Computed values

| compound | symmetry | case | functional | remark | result |
|---|---|---|---|---|---|
| reaction MoH2Cp2* → MoH2(cyclo[CCHCHCHCH])(Cp)* + H* on Mo(110) precovered with 1.7 (Cp) per nm² | - | 1.75 nm² cell | rev-vdW-DF2 | this method missed its lab check on clean surfaces' barriers | activation barrier from the adsorbed reactant 0.95 eV; energy of the transition state relative to the gas-phase reactant -3.21 eV |
| interstitial H2O (molecular or as 2 OH) in a-In-Ga-Zn-O with In:Ga:Zn = 2:1:3 | - | charge 0, as two hydroxyls, with O bonded to Zn at 2.08 Å, In at 2.20 Å, In at 2.30 Å, and O bonded to Zn at 2.00 Å, Zn at 2.01 Å, Zn at 2.31 Å | DFT (r2SCAN) | a learned potential made the glass | highest harmonic wavenumber of the defect's atoms, with the host held 3362 cm-1; mean Bader charge of that O -1.29 e |
| the gas-phase dissociative ionization e⁻ + Si(NH2)(NMe2)2 → Si(NH2)(NMe2) + NMe2⁺ + 2 e⁻ | - | - | ωB97M-V//ωB97X-D3(BJ) | not checked against measurements; a ground state's spin is unsure; the ion is taken intact, though it has a lower isomer | thermochemical threshold energy at 0 K 10.53 eV |
| polar orthorhombic Hf0.5Zr0.5O2 (space group 29) with a cation-site Ce fraction of 6.25% | - | (111) film at +2% biaxial strain, one quasi-random Hf15Zr15Ce2O64 cell, uniform polarization reversal with the polar and spacer layers swapping roles | DFT (r2SCAN) | the same calculation in r2SCAN+rVV10 missed its lab check; another path to the same state is lower; real films switch at far lower fields | intrinsic coercive field from the path's steepest slope (forward) 10.1 MV/cm; intrinsic coercive field from the path's steepest slope (backward) 10.3 MV/cm |
| the gas-phase reaction Zr(NMe2)4 → ZrH(NMe2)3 + MeN=CH2 | - | - | ωB97M-V//PBE0-D3(BJ) | not checked against measurements | reaction enthalpy at 298 K 184.3 kJ/mol; Gibbs energy of reaction at 298 K and 1 bar 136 kJ/mol; Gibbs energy of reaction at 500 K and 1 bar 101 kJ/mol; Gibbs energy of reaction at 700 K and 1 bar 65 kJ/mol |
| α-cristobalite SiO2(101) slab terminated by 4.9 single Si–OH groups per nm² of surface | - | etch step (*O)2SiF2 + FNO(g) → (*O)SiF3 + *ONO (FNO breaking the Si-O back bond; once the site has reacted with 1 HF), 1.63 nm² cell | HSE06-D3(BJ)//r2SCAN+rVV10 | r2SCAN+rVV10 missed its lab check on barriers; a lower path may exist | activation barrier (from the adsorbed state) 0.72 eV; transition-state energy (relative to the separated reactants) 0.30 eV; reverse barrier 0.35 eV |
| Pd/o-ZrO2/Pd stack in short circuit ((001)-oriented Pca2_1 film, (111)-oriented metal) | - | 8 cation planes thick, fcc Pd strained to fit the film, abrupt single-domain model, polarization counted from cubic fluorite | HSE06 band edges on the r2SCAN+rVV10 line-up | this method missed its lab check; the electrode is strained by up to 5.9% | electron barrier (interface that the polarization points away from) 2.69 eV; electron barrier (interface that the polarization points toward) 3.03 eV; hole barrier (interface that the polarization points away from) 2.85 eV; hole barrier (interface that the polarization points toward) 2.51 eV |
| H adatom on hydroxylated monoclinic HfO2(001) with 7.6 bridging OH per nm² | - | coverage 0.95 per nm² | r2SCAN+rVV10 | - | shortest bond from adsorbate H to surface O 0.96 Å |
| amorphous In-Zn oxide (In:Zn = 2:1) | - | O atom (bonded to 2 In and 1 Zn; 3.02 Å from the defect) at an O vacancy holding two H (charge 0; as two H on metals; the missing O was bonded to 4 In; nearest metals In at 2.1 Å, In at 2.2 Å, In at 2.7 Å, In at 3.0 Å and In at 3.5 Å) | HSE06 on r2SCAN geometries | such values missed their lab check; a learned potential made the glass; the structure isn't a minimum in HSE06 | quadrupole coupling C_Q of ¹⁷O 5.31 MHz |
| Ti-doped m-ZrO2 (P21/c), 6.25 cat% Ti | - | clamped to the polar phase's (001) plane at +1% biaxial strain, in its own lowest orientation, one quasi-random Zr30Ti2O64 cell | r2SCAN+rVV10 | - | effective coordination number of Ti 5.7; mean bond length of Ti 2.018 Å; effective coordination number of Zr 6.8; mean bond length of Zr 2.149 Å; effective coordination number of O 3.4; mean bond length of O 2.140 Å |
| C49 TiSi2 | - | - | LAK | not checked against measurements | ballistic conductance per area (across the (001) plane) 0.382 ×10¹⁵ S/m²; ballistic conductance per area (across the (100) plane) 0.365 ×10¹⁵ S/m²; ballistic conductance per area (across the (010) plane) 0.216 ×10¹⁵ S/m²; ballistic conductance per area (across the (110) plane) 0.358 ×10¹⁵ S/m²; ballistic conductance per area (across the (101) plane) 0.383 ×10¹⁵ S/m²; ballistic conductance per area (across the (011) plane) 0.375 ×10¹⁵ S/m² |
| dissociative electron attachment to gas-phase PH(OH) yielding H⁻ and P(OH) | - | - | B2GP-PLYP-D3(BJ)//ωB97X-D3(BJ) | not checked against measurements | thermochemical threshold energy at 0 K 2.52 eV |
| amorphous In-Zn oxide (In:Zn = 1:1) | - | Zn atom (bonded to 4 O; 2.66 Å from the defect) at interstitial H (charge -1; as a hydroxyl; nearest metals Zn at 2.7 Å, In at 2.7 Å, In at 2.8 Å, Zn at 2.8 Å and In at 3.0 Å) | DFT (r2SCAN) | such values missed their lab check; a learned potential made the glass; it may ionize in a larger cell; metals trap two of the electrons, and in HSE06 such forms are almost never as stable as charge +1; includes a lasting rearrangement of the glass; the sign means little, as η is near 1 | quadrupole coupling C_Q of ⁶⁷Zn 26.1 MHz; field-gradient asymmetry η 0.91 |
| bare Ir(111) | - | surface Ir atom (bonded to H and 9 Ir, and to Ge of the adsorbate; 0.1 Å above the adsorbate-free surface's top heavy atom; one of 3 alike) beside reacted GeH4 (split into GeH (on Ir) and 3 × H (on Ir)), coverage 0.98 per nm² | r2SCAN on r2SCAN+rVV10 geometries | other products may be lower | Bader charge of Ir (ground state) -0.18 e; Bader charge of Ir (with the core hole, counting its charge) -0.31 e; range of the initial-state Ir 4f7/2 shifts over the like atoms (highest less lowest) 0.14 eV |
| F substituting for Se in free-standing monolayer 2H-MoSe2 | - | - | r2SCAN+rVV10 + spin-orbit coupling | such values missed their lab check | transition level above valence band (+1/0) 0.68 eV; transition level below conduction band (+1/0) 0.78 eV; transition level relative to the vacuum level (+1/0) -4.80 eV; transition level above valence band (0/-1) 1.66 eV; transition level below conduction band (0/-1) -0.20 eV; transition level relative to the vacuum level (0/-1) -3.82 eV |
| aqueous [HfF2(OH)2(H2O)2] | - | distorted octahedral, singlet | ωB97M-V/SMD//B3LYP-D4 with no outer waters | - | HOMO energy -11.146 eV; LUMO energy (may be a diffuse state) 0.607 eV; continuum solvation energy -159.9 kJ/mol; dipole moment 12.24 D |
| Cu | Fm-3m | step along [1-10] on the (110) surface, unreconstructed, one layer high, from the vicinal (7 7 -1) surface with terraces 12.5 Å wide | LDA on rescaled PBEsol geometries | the same calculation in r2SCAN+rVV10 missed its lab check; not converged with the slab's thickness or the k-mesh | step formation energy per period 6 meV; step formation energy per length 2.3 meV/Å |
| otherwise H-passivated Si(001)-(2×1) surface | - | band of the wag of BH2 bonded to Ge and Si (mixed with the Ge-B stretch of BH2 bonded to Ge and Si; bend of SiH bonded to B and two Si; the lower in wavenumber of 2 such; one mode per cell) at the reacting site after the step BH3(g) → BH2* + H* (at the two atoms of one dimer (bare Si and bare Ge)), 2.4 nm² cell | rev-vdW-DF2 | not checked against measurements; the product may have lower forms | infrared intensity (per cell, field normal to the surface) 0.5 km/mol |
| ferroelectric TaLiO3 | #161 | As-for-Ta substitution (As_Ta) | r2SCAN with HSE06 band edges | - | zero phonon line (hole capture at charge -2) 3.39 eV; relaxation energy (hole capture at charge -2) 1.07 eV; mean phonon energy (hole capture at charge -2) 81 meV; lower bound on the Huang Rhys factor (hole capture at charge -2) 13.2; classical barrier to nonradiative capture (hole capture at charge -2) 1.26 eV; emission width at 300 K (hole capture at charge -2) 0.73 eV |
| Ba-alloyed SrTiO3 perovskite with 1 Ba on the Sr sublattice per 4 formula units | - | (001) film at -3% biaxial strain, space group Cmm2, pseudocubic axes a ≤ b | DFT-LDA | the same calculation in PBEsol on the r2SCAN+rVV10 structure missed its lab check; for one orientation of the dopants | optical permittivity along a 6.31; optical permittivity along b 6.24; optical permittivity along c 5.57 |
| shorted parallel-plate capacitor made of (0001)-oriented WZ Al0.75Y0.25N and (111)-oriented, nitrogen-terminated TaN electrodes | - | 8 cation planes thick, ordered alloy with zigzag chains of the rarer cation, rock-salt TaN strained to fit the film, abrupt single-domain model, at the interface that the polarization points away from | r2SCAN+rVV10 | not checked against measurements; the electrode is strained by up to 7.8%; an electrode reconstructed | areal density of contacts from the film's Al to the electrode's Ta 16.1 per nm²; shortest length of contacts from the film's Al to the electrode's Ta 2.80 Å; mean length of contacts from the film's Al to the electrode's Ta 3.09 Å; areal density of contacts from the film's Y to the electrode's Ta 21.5 per nm²; shortest length of contacts from the film's Y to the electrode's Ta 3.73 Å; mean length of contacts from the film's Y to the electrode's Ta 4.04 Å |
| fcc Cu(111) / 4 atomic planes of fcc Al(111) / fcc Cu(111) junction | - | listed from the bottom up, matched at 9:7:9 surface cells, strained by up to 1%, each crystal's close-packed rows turned from the last one's by 19° then 19°, the two leads aligned | LAK + Landauer transport | the same calculation in r2SCAN missed its lab check on sharp joins of pure metals; an idealized interface | specific resistance 0.247 fΩ m²; mean electron reflection probability 21.6 %; Landauer conductance per area 0.8757 ×10¹⁵ S/m² |
| O(2×2)/Ru(0001) surface with hcp-site O at 1/4 ML coverage | - | C atom (bonded to 3 H and Hf) of intact adsorbed HfCp2Me2, coverage 0.99 per nm² | r2SCAN ΔSCF on r2SCAN+rVV10 geometries | its lab check passed, but had no case like this; at best metastable, as a reacted form is lower; the hole is probably overscreened in this small cell | core-level C 1s binding energy (from the Fermi level, calibrated to one measured line) 283.69 eV |
| strontium-doped Hf0.5Zr0.5O2 in the polar Pca2_1 phase, Sr on 6.25% of cation sites with compensating V_O on 3.12% of O sites | - | (111) film at 0% biaxial strain, one quasi-random Hf15Zr15Sr2O62 cell | DFT (r2SCAN) | not checked against measurements | mean static permittivity (at fixed strain) 24.1; static permittivity normal to the film (at fixed strain) 25.0; mean optical permittivity 4.75; static permittivity along the long axis a (at fixed strain) 21.7; static permittivity along b (at fixed strain) 24.3; static permittivity along the polar axis c (at fixed strain) 26.2 |
| Cr(CO)6 on an otherwise clean Rh(111) surface | - | coverage 1.01 per nm², reacted: split into CrC4O4 (on Rh) and 2 × CO (on Rh), 2 Cr-C bonds opened | r2SCAN+rVV10 | this method missed its lab check; other products may be lower | reactive adsorption energy from the gas (negative if exothermic) -4.52 eV |
| aqueous [Ti(C7H4O3)(OH)2(H2O)2] | - | distorted octahedral, singlet, ligand bound by 1 carboxyl O and 1 phenolic O; ligand, in any protonation state: salicylate | ωB97M-V/SMD//B3LYP-D4 with no outer waters | - | HOMO energy -8.523 eV; LUMO energy (may be a diffuse state) 0.106 eV; continuum solvation energy -179.5 kJ/mol; dipole moment 16.92 D |
| fluorinated β-Ga2O3(010), with 2.9 terminal F and 8.7 bridging F per nm² | - | etch step *GaF3 + HF(g) → *GaF3-F + H (on 1 O) (HF splitting its H-F bond), 1.37 nm² cell | rev-vdW-DF2//r2SCAN+rVV10 | not checked against measurements; the surface is metastable, as it has a lower form | adsorption energy before reaction (negative if bound) -1.16 eV; reaction energy (from the separated reactants to the product) -0.74 eV |
| Ru/Nb(110) (single adatom) | - | - | transition-state theory on RPBE with r2SCAN+rVV10's prefactor | the same calculation in r2SCAN+rVV10 missed its lab check on barriers | rate per path of hopping in the easiest direction (25 °C) 12000 s⁻¹; rate per path of hopping in the easiest direction (100 °C) 500000 s⁻¹; rate per path of hopping in the easiest direction (250 °C) 3.5e+07 s⁻¹; rate per path of hopping in the easiest direction (400 °C) 3.7e+08 s⁻¹ |
| transition state in the aqueous cleavage of the Ga-O bond of GaF2(H2O)-OGa(OH)2(H2O) (a cluster model of Ga2O3) by acid hydrolysis with H3O⁺ | - | 3 further explicit waters, etchant at 1 mol/L, hydrolysis; at this point: Ga-O breaks | ωB97M-V/SMD//B3LYP-D4 | - | Ga-O Wiberg bond order (bond to the leaving group) 0.08; intrinsic atomic orbital charge on the central Ga 1.44 e; intrinsic atomic orbital charge on the leaving O -0.84 e |
| cleavage of the Si–Si bond in the Si cluster model SiH(SiH3)2-SiH3 by aqueous F⁻ | - | 3 further explicit waters, etchant at 1 mol/L, direct path with no adduct | ωB97M-V/SMD//B3LYP-D4 | this method missed its lab check | gas-phase electronic part of the Gibbs energy barrier at 25 °C -3.1 kJ/mol; continuum solvation part of the Gibbs energy barrier at 25 °C 65.3 kJ/mol; zero-point part of the Gibbs energy barrier at 25 °C 0.8 kJ/mol; thermal enthalpy part of the Gibbs energy barrier at 25 °C 2.0 kJ/mol; entropic (-TΔS) part of the Gibbs energy barrier at 25 °C 50.2 kJ/mol |
| 4H-SiC | P63mc | N on C's site, 4H polytype, charge +1, on the C site with 4 Si at 1.88 to 1.90 Å | DFT (r2SCAN) | such values missed their lab check | initial-state C 1s binding-energy shift from the perfect crystal (mean over 11 atoms 3.1 Å from the defect's centre) 0.49 eV |
| gas-phase reaction Ta(NtBu)I3 → Ta(NtBu)I2 + I | - | - | PBE0-D3(BJ) | - | bond dissociation enthalpy at 298 K 334.2 kJ/mol; reaction entropy at 298 K and 1 bar 161 J/(mol K) |